DFT results

[GGA-PBE] quaternary Heusler MnCoNiSn [F-43m], neutral nickel antisite on the manganese site (Ni_Mn), 32-atom cell, from the pure elements: formation energy = 0.34 eV
[MACE-MPA-0 (machine-learned potential)] HfZr2TiO8 [I-4], neutral hafnium antisite on the zirconium site (Hf_Zr) (4-fold site), 24-atom cell, from the pure elements: formation energy = -0.58 eV